First-principles data

F6 In1 Rh1 (R3̄) by RPA@r2SCAN -> formation energy -2.14 eV per atom
In2 La1 Mg2 Y1 Zn4 (C222) by r²SCAN -> formation energy -0.40 eV per atom
Mo2 Pt1 Rh1 (I4/mmm) by LDA -> formation energy -0.29 eV per atom
As2 Sn2 Ti1 Zr1 (P4mm) by r2SCAN+D3(BJ)-ATM -> formation energy -0.47 eV per atom
Ga1 K1 S3 (Cmc2₁) by BEEF-vdW -> formation energy -0.53 eV per atom
In1 Ni1 Pd1 (P4/nmm) by GGA-PBEsol -> formation energy -0.21 eV per atom
As3 Ga3 In1 P1 (Amm2) by GGA-PBEsol -> formation energy -0.27 eV per atom
Mo3 Se2 Te4 (P3m1) by rVV10 -> formation energy -0.28 eV per atom
Co3 Nb2 Rh3 (Fmmm) by PET-OMat-S (machine-learned potential) -> formation energy -0.31 eV per atom
Li2 Nb1 O6 Sb1 (R3̄) by r²SCAN -> formation energy -2.30 eV per atom
Li2 Mg1 Se4 Ti1 (P2/m) by GGA-PBEsol -> formation energy -1.19 eV per atom
RuPtRhAl3 (Amm2) by GGA-PBEsol -> formation energy -0.72 eV per atom
Rh2CdSn3 (Fmmm) by GGA-PBEsol -> formation energy -0.21 eV per atom
C2 N1 Nb1 Ta2 (Cm) by SevenNet-l3i5 (machine-learned potential) -> formation energy -0.51 eV per atom
Ca1 Ge2 Mn1 Ni1 (I4̄m2) by HSE -> formation energy -0.43 eV per atom
C3 Ga2 Hf5 (R3̄m) by r2SCAN+SOC (remark: doubtful: it includes the strain energy of another functional's geometry) -> formation energy -0.95 eV per atom
ordered Hf₀.₅Ti₀.₅N (Pmmn) by r²SCAN -> formation energy -1.90 eV per atom
B2 C2 Lu1 (I4/mcm) by r²SCAN -> formation energy -0.51 eV per atom
As1 P9 Sb2 (P1) by MS0 (remark: doubtful: it includes the strain energy of another functional's geometry) -> formation energy 0.18 eV per atom
MgHgTe2 (C2/m) by MACE-MPA-0 (machine-learned potential) -> formation energy -0.45 eV per atom
fluorite-type CoSi2 (Fm-3m) by MACE-MPA-0 (machine-learned potential) -> formation energy -0.49 eV per atom [observed: formation enthalpy = -24.6 kcal/mol (298 K)]
TaAsP (P4/nmm) by GGA-PBEsol -> formation energy -0.52 eV per atom
Au2InSn (Pm) by LDA (remark: doubtful: it includes the strain energy of another functional's geometry) -> formation energy -0.22 eV per atom
Ca1 Cl1 I1 (C2/m) by PBEsol+D3 (remark: doubtful: it includes the strain energy of another functional's geometry) -> formation energy -2.23 eV per atom
ordered YSb₀.₂P₀.₈ (Immm) by OFR2 (remark: doubtful: it includes the strain energy of another functional's geometry) -> formation energy -1.64 eV per atom
K2 Sc1 Te4 Y1 (P2/m) by HSE -> formation energy -1.54 eV per atom
B2 Hf4 In1 P1 (P6̄m2) by BEEF-vdW -> formation energy -0.66 eV per atom
Pd7 Zn1 (Fm3̄m) by GGA-PBEsol -> formation energy -0.17 eV per atom
CaAuAgSiGe (C2221) by r2SCAN+D3(BJ) -> formation energy -0.42 eV per atom
Cu1 In1 Te2 (I4̄2d) by r²SCAN -> formation energy -0.37 eV per atom [observed: formation enthalpy = -107.1 kJ/mol]
Ge1 Ta1 V1 (Imma) by MACE-MPA-0 (machine-learned potential) -> formation energy -0.24 eV per atom
Zr3Zn (I4/mmm) by HSE -> formation energy -0.08 eV per atom